DFT results

With r²SCAN+SOC, we obtain for Ta₅VPd₄ (space group #65) a calculated electronic band gap of 0.00 eV.
With PBEsol, we obtain for ordered K₂Sr₂As₀.₅P₀.₅Bi (space group #107) (remark: doubtful) an orientationally averaged electronic relative permittivity ε_r,∞ of 6.704 and a zero-frequency electronic refractive index (directional average) of 2.589.
Calculations on FrRbAg₂Te₂ (space group #164) (at the lattice parameters of FrKAg₂Te₂) with HSE06 yield a calculated lowest direct band-gap energy E_dir of 1.298 eV.
With r2SCAN, we obtain for Li₄OBr₂ (space group #139) (uniaxial strain ∥ [110]: +2.25%) an average volume per atom of 15.2 A^3/atom.
Calculations on alpha-O (space group C2/m) with LDA (remark: without LO-TO splitting) yield an ω_max(Γ) of 1603 1/cm.
Calculations on NbBSe (space group #166) (uniaxial strain ∥ [11̄00]: +1.5%) with HISS+SOC yield a calculated electronic band gap of 0.00 eV.
Calculations on CaCu₂Si₂N (space group #139) with PBEsol yield a min. optical phonon freq. at Γ (imag. as negative) of 115.5 1/cm.
With r2SCAN, we obtain for ordered Ga₀.₄Al₀.₆As (space group #119) an a-axis lattice constant of 4.014 Å, a cell length c of 28.34 Å, a volumetric mass density of 4.327 g cm⁻³ and an average nearest-neighbour interatomic distance of 2.456 Å.